First-principles data

## (010)-oriented Y₇Pt₂Se₂ surface in Imm2, film 7.5 angstroms in thickness
r2SCAN results
work function: 3.51 eV

## (101̄0)-oriented Y₃PtAl₃Si₂ surface in P6̄2m, film 17.8 angstroms in thickness
r2SCAN results
work function: 2.90 eV

## (110)-oriented CoAgCu₄ surface in P4mm, film 7.3 angstroms in thickness
WC results
work function: 4.29 eV

## (101)-oriented Hf₄MoGe₃ surface in I4/mcm, film 9.3 angstroms in thickness
r2SCAN results
work function: 3.84 eV

## (110)-oriented Mg₈Au₃Sn₂ surface in Cmmm, film 7.6 angstroms in thickness
N12-SX results
work function: 3.53 eV

## (100)-oriented BaIr₂GaSn surface in P4/nmm, film 4.4 angstroms in thickness
HSE06 results
remark: doubtful
work function: 2.81 eV

## (100)-oriented CrSnO₄ surface in I4̄m2, film 3.8 angstroms in thickness
PBEsol results
work function: 5.77 eV

## WPt₂, thin (010)-oriented layer, t ≈ 8 Å, outermost Pt atoms replaced with Au
PBEsol results
work function: 5.22 eV

## (112̄0)-oriented HfZrN₂ surface in P6₃/mmc, film 7.9 angstroms in thickness
r2SCAN results
work function: 3.42 eV

## (112̄0)-oriented TaVB₄ surface in P6/mmm, film 6.1 angstroms in thickness
PBEsol results
work function: 5.07 eV

## (0001)-oriented Ag₈Cu surface in P3̄1m, film 20.8 angstroms in thickness
LDA results
work function: 4.81 eV

## Sr₄ZnIn, thin (110)-oriented layer, t ≈ 8 Å, outermost In atoms replaced with Cd
r2SCAN results
work function: 2.71 eV

## (311)-oriented fluorite-type nickel disilicide surface, film 19.5 angstroms in thickness
LDA results
work function: 5.09 eV
expt.: NiSi2 (Fm-3m): work function = 5.03 eV

## (001)-oriented pyrite-type platinum dinitride surface, film 12.0 angstroms in thickness
r2SCAN results
work function: 4.94 eV

## (010)-oriented Ni₃Te₂Se₄ surface in C2/m, film 5.5 angstroms in thickness
PBEsol results
work function: 4.92 eV

## (112̄0)-oriented HfTi₂MoN₄ surface in P3̄m1, film 4.4 angstroms in thickness
HISS results
work function: 3.27 eV

## (101̄0)-oriented In₆N₃PAs₂ surface in P31m, film 17.3 angstroms in thickness
PBEsol results
work function: 4.52 eV

## (100)-oriented HfTa₂Al₂ surface in P4/mbm, film 10.7 angstroms in thickness
BLYP results
work function: 3.33 eV

## (110)-oriented HfZrBi surface in I4mm, film 10.6 angstroms in thickness
TM results
work function: 3.80 eV

## (101)-oriented Pt₄Au surface in I4/m, film 10.0 angstroms in thickness
r2SCAN results
work function: 5.20 eV

## Hf3Ta2S2Se8 in Cm, sheet, 2 layers
r²SCAN+rVV10 results
work function: 5.35 eV

## (110)-oriented YbPb surface in P4/mmm, film 10.0 angstroms in thickness
HSE06 results
work function: 3.06 eV

## (001)-oriented NbPt₂Pd₆ surface in C2/m, film 5.9 angstroms in thickness
r²SCAN+D3(BJ) results
work function: 5.00 eV

## Au₈AgZn₆, thin (0001)-oriented layer, ~11 Å thick, indexed on the ordered crystal's axes, outermost Au replaced by Cu
PBEsol results
remark: doubtful: the k-mesh, or the interpolation on it, may be too coarse
work function: 4.63 eV